Computed values

At the r2SCAN meta-GGA level, a Cl_C center (site 2 of 3) in rhombohedral Ti8C5 in R-3m (5% Cl substitution) shows a density of states within about 0.4 eV of the Fermi energy of 0.463 states/eV per atom.

According to mBEEF, Ta substituting for V in TiV4W in F-43m (1 in 16) has a density of states within about 0.4 eV of the Fermi energy of 1.254 states/eV per atom.

According to rVV10, Mg substituting for Pt in PtTe in R-3m (7.14% Mg) has a density of states within about 0.4 eV of the Fermi energy of 0.539 states/eV per atom.

At the r2SCAN meta-GGA level, a Cd_Mn center in tetragonal NiMnBaP2 in I-4m2 (sublattice concentration 1/5) shows a density of states within about 0.4 eV of the Fermi energy of 0.580 states/eV per atom.

At the PBEsol+U level, rhombohedral Ti2LaCaO6 in R32 shows a density of states within about 0.4 eV of the Fermi energy of 0.307 states/eV per atom.

At the DFT (PBEsol) level, a v_Ga^0 center (5-fold site) in tetragonal Ga3NiPt4Sr2 in P-4m2 (30 atoms per supercell) shows a density of states within about 0.4 eV of the Fermi energy of 0.526 states/eV per atom.

At the M11-L level, a Hg_Ga center in cubic GaIr7 in Fm-3m (sublattice concentration 1/4) (remark: doubtful) shows a density of states within about 0.4 eV of the Fermi energy of 0.637 states/eV per atom.

According to HSE06 hybrid DFT, monoclinic Ag6Pd3Mn2 in C2/m has a density of states within about 0.4 eV of the Fermi energy of 0.270 states/eV per atom, a DOS spin polarization near E_F of -13.42 % and a highest spin magnetic moment among all atomic sites of 4.535 μ_B.

According to r2SCAN+SOC, tetragonal Ag4La3Ba in P4/mmm has a density of states within about 0.4 eV of the Fermi energy of 0.884 states/eV per atom.

At the r2SCAN meta-GGA level, B2 TiRu in Pm-3m shows a density of states within about 0.4 eV of the Fermi energy of 0.253 states/eV per atom.

According to MS-PBEl, orthorhombic SnTi2 in Cmcm has a density of states within about 0.4 eV of the Fermi energy of 1.055 states/eV per atom.

At the r2SCAN+rVV10 level, a Ti_Al^0 center in orthorhombic AlPd4Ti3 in Pmma (32 atoms per supercell) shows a density of states within about 0.4 eV of the Fermi energy of 0.789 states/eV per atom, a DOS spin polarization near E_F of 22.66 %, a total magnetization of the cell of 11.17 μ_B and a highest spin magnetic moment among all atomic sites of 1.000 μ_B.

At the HSE06 hybrid DFT level, a Co_Fe center in rhombohedral Fe3MnSi4 in R3 (sublattice concentration 1/12) shows a density of states within about 0.4 eV of the Fermi energy of 0.270 states/eV per atom, a DOS spin polarization near E_F of -12.66 %, a total magnetization of the cell of 22.87 μ_B and a highest spin magnetic moment among all atomic sites of 2.710 μ_B.

According to rSCAN, TiAl3 in I4/mmm has a density of states within about 0.4 eV of the Fermi energy of 0.360 states/eV per atom.

At the HSE06 hybrid DFT level, a v_Ti^0 center (site 1 of 4) in monoclinic Cu2Ru3TaTi4 in Cm (30 atoms per supercell) shows a density of states within about 0.4 eV of the Fermi energy of 0.505 states/eV per atom.

At the DFT (PBEsol) level, a Ga_Co center (site 4 of 4) in rhombohedral CuCo7 in R-3m (3.57% Ga substitution) shows a density of states within about 0.4 eV of the Fermi energy of 1.072 states/eV per atom, a DOS spin polarization near E_F of -58.32 %, a total magnetization of the cell of 41.67 μ_B and a highest spin magnetic moment among all atomic sites of 1.649 μ_B.

According to DFT (PBEsol), a Cd_Pd center in cubic PdCa3Ba in Pm-3m (sublattice concentration 1/8) has a density of states within about 0.4 eV of the Fermi energy of 0.925 states/eV per atom.

According to N12, a v_Fe^0 center (site 2 of 4) in monoclinic Fe8Ta3Mg in Cm (36 atoms per supercell) has a density of states within about 0.4 eV of the Fermi energy of 1.045 states/eV per atom, a DOS spin polarization near E_F of -8.20 %, a total magnetization of the cell of 32.62 μ_B and a highest spin magnetic moment among all atomic sites of 1.682 μ_B.

According to rMGGAC, hexagonal Ir6VNb in P-6m2 has a density of states within about 0.4 eV of the Fermi energy of 0.436 states/eV per atom.

According to r2SCAN+D3(BJ), triclinic GeSb3Se6 in P1 has a density of states within about 0.4 eV of the Fermi energy of 0.351 states/eV per atom.

According to SCAN+rVV10, orthorhombic Al5Ir6Zr in Cmmm has a density of states within about 0.4 eV of the Fermi energy of 0.265 states/eV per atom.

According to mBEEF, a v_In^0 center in trigonal In2Pd2Sc in P-3m1 (30 atoms per supercell) has a density of states within about 0.4 eV of the Fermi energy of 0.411 states/eV per atom.

At the r2SCAN+SOC level, tetragonal CaSi2 in I41/amd shows a density of states within about 0.4 eV of the Fermi energy of 0.262 states/eV per atom.

According to DFT-LDA, Sc2Rh4Zn2B in I4/mmm has a density of states within about 0.4 eV of the Fermi energy of 0.358 states/eV per atom.